Calculated properties

body-centered cubic Ag, +1.2% uniaxial strain along [001]
functional: EAM (force field)
total energy per atom referenced to zero strain: -0.107 meV per atom
uniaxial stress (tension positive): -0.176 GPa

ordered GaP₀.₆As₀.₄ (C2, #5), -3% biaxial strain in the (010) plane
functional: CHGNet 0.3.0 (machine-learned potential)
total energy per atom referenced to zero strain: 5.916 meV per atom
average in-plane normal stress (+ tensile, − compressive): -1.383 GPa

GeSi₅ (C222, #21), +3% biaxial strain in the (001) plane
functional: PBEsol
total energy per atom referenced to zero strain: 17.52 meV per atom
average in-plane normal stress (+ tensile, − compressive): 4.405 GPa

La₂Sb (I4/mmm, #139), +3.6% biaxial strain in the (001) plane
functional: PET-OMat-S (machine-learned potential)
total energy per atom referenced to zero strain: 18.69 meV per atom
average in-plane normal stress (+ tensile, − compressive): 2.390 GPa

Sr4Ni3PdIn4 (Pm), -2% biaxial strain in the (010) plane
functional: SevenNet-l3i5 (machine-learned potential)
total energy per atom referenced to zero strain: 2.788 meV per atom
average in-plane normal stress (+ tensile, − compressive): -0.938 GPa

Rh₃NiGa₂ (P3̄m1, #164), -1% uniaxial strain along [1-100]
functional: MACE-MPA-0 (machine-learned potential)
total energy per atom referenced to zero strain: 0.639 meV per atom
uniaxial stress (tension positive): -1.557 GPa

Co₅Al₄ (I4/mmm, #139), -4.5% biaxial strain in the (001) plane
functional: MACE-MPA-0 (machine-learned potential)
total energy per atom referenced to zero strain: 35.59 meV per atom
average in-plane normal stress (+ tensile, − compressive): -11.43 GPa

ordered Ag₂Si₀.₅Ge₀.₅S₃ (P1, #1), -1% uniaxial strain along [100]
functional: MACE-MPA-0 (machine-learned potential)
total energy per atom referenced to zero strain: 0.274 meV per atom
uniaxial stress (tension positive): -0.392 GPa

hcp Fe, +1% uniaxial strain along [1-100]
functional: EAM (force field)
total energy per atom referenced to zero strain: 0.145 meV per atom
uniaxial stress (tension positive): 0.419 GPa

rock-salt NbC (Fm-3m), +1.12% shear strain between [110] and [001]
functional: r²SCAN
total energy per atom referenced to zero strain: 0.753 meV per atom
σ_shear: 1.990 GPa

K₂MnS₂ (Ibam, #72), +1.5% uniaxial strain along [100], other dimensions held
functional: MACE-MPA-0+D3(BJ) (machine-learned potential)
total energy per atom referenced to zero strain: 0.678 meV per atom
uniaxial stress (tension positive): 0.535 GPa

BaGe₃Te₄ (Pm, #6), +0.75% biaxial strain in the (100) plane
functional: PET-OMat-S (machine-learned potential)
total energy per atom referenced to zero strain: 0.550 meV per atom
average in-plane normal stress (+ tensile, − compressive): 0.370 GPa

W3MoO12 (Pmmm), +0.8% biaxial strain in the (010) plane
functional: vdW-DF
total energy per atom referenced to zero strain: 2.240 meV per atom
average in-plane normal stress (+ tensile, − compressive): 3.131 GPa

Ni3In (P63/mmc), +1.5% biaxial strain in the (0001) plane
functional: CHGNet 0.3.0 (machine-learned potential)
total energy per atom referenced to zero strain: 3.413 meV per atom
average in-plane normal stress (+ tensile, − compressive): 2.499 GPa

TiBr2Cl (Amm2), +0.5% biaxial strain in the (100) plane
functional: rev-vdW-DF2
total energy per atom referenced to zero strain: 0.030 meV per atom
average in-plane normal stress (+ tensile, − compressive): 0.130 GPa

Mg3Hg4Se2Te5 (R3m), +1.6% uniaxial strain along [0001], other dimensions held
functional: r²SCAN
total energy per atom referenced to zero strain: 1.726 meV per atom
uniaxial stress (tension positive): 1.075 GPa

ordered MoTe₁.₂₅S₀.₇₅ (Cm, #8), +1.5% shear strain between [001] and [010]
functional: rVV10
total energy per atom referenced to zero strain: 0.857 meV per atom
σ_shear: 0.776 GPa

MoNi₃ (Pmmn, #59), -2.4% biaxial strain in the (010) plane
functional: EAM (force field)
remark: doubtful: it relaxed to a cell whose proportions differ from the given one's by over 8%
total energy per atom referenced to zero strain: 11.82 meV per atom
average in-plane normal stress (+ tensile, − compressive): -6.637 GPa

Co2Cu5Al (R-3m), +1.5% uniaxial strain along [0001], other dimensions held
functional: EAM (force field)
total energy per atom referenced to zero strain: 1.727 meV per atom
uniaxial stress (tension positive): 2.984 GPa

PbMgSn3Se2Te3 (Amm2), +1% biaxial strain in the (001) plane
functional: PBEsol
remark: doubtful
total energy per atom referenced to zero strain: 2.122 meV per atom

Ga4Al2As3Sb3 (P3m1), +1.5% biaxial strain in the (0001) plane
functional: MACE-MPA-0 (machine-learned potential)
total energy per atom referenced to zero strain: 4.092 meV per atom
average in-plane normal stress (+ tensile, − compressive): 1.605 GPa

Cs2SeS2 (Cmc21), -3% uniaxial strain along [001], other dimensions held
functional: SevenNet-0 (machine-learned potential)
total energy per atom referenced to zero strain: 1.613 meV per atom
uniaxial stress (tension positive): -0.471 GPa

Ta3NbO10 (Cm), -1.6% biaxial strain in the (001) plane
functional: PBEsol
total energy per atom referenced to zero strain: 10.15 meV per atom
average in-plane normal stress (+ tensile, − compressive): -6.440 GPa

K₂BaIrO₄ (I4̄m2, #119), -2% biaxial strain in the (001) plane
functional: MACE-MPA-0 (machine-learned potential)
total energy per atom referenced to zero strain: 7.062 meV per atom
average in-plane normal stress (+ tensile, − compressive): -3.274 GPa